First-principles data

compound & case & method & remark & result \\
\hline
a-InGaZnO (In:Ga:Zn = 1:1:2) & 36 Zn atoms, defect-free, quenched sample 3 & DFT-r2SCAN & not checked against measurements; a learned potential made the glass & average initial-state Zn 1s binding energy shift of the 28 atoms coordinated by 4 O, relative to the average over all Zn atoms 0.02 eV; average initial-state Zn 1s binding energy shift of the 7 atoms coordinated by 5 O, relative to the average over all Zn atoms -0.02 eV \\
gaseous ZrCl2I & name: dichloroiodozirconium & binary-encounter-Bethe (BEB) theory on Hartree-Fock orbitals with an ωB97M-V threshold & not checked against measurements; Hartree-Fock's electronic state may differ from DFT's & total electron ionization (EI) cross-section maximum 15.2 Å²; electron energy at the ionization cross section maximum 64 eV \\
Ag in place of one Si atom 0.4 Å below the Si-terminated TaSi2(10-12) surface & - & RPBE on rescaled rev-vdW-DF2 geometries & the same calculation in rev-vdW-DF2 missed its lab check on pure metals & E$_{sub}$ (Ag replacing Si, solid Ag and Si as references) 0.98 eV; segregation energy E$_{seg}$ with respect to the same type of site at a depth of 4.2 Å (negative if this site is favoured) -1.39 eV \\
Si(100)-(2×1) with H-Si-Si-H surface dimers (one H per dimer atom) & reaction Mo(cht)(CO)3 → Mo(cht)(CO)2* + CO (Mo(cht)(CO)3 = tricarbonyl(cycloheptatriene)molybdenum), 1.18 nm² cell & rev-vdW-DF2//r²SCAN+rVV10 & not checked against measurements & reaction energy from the separated reactants to the adsorbed products 0.57 eV; ΔE$_r$ for non-interacting reactants going to non-interacting products 0.67 eV; energy of desorption of the volatile product 0.11 eV \\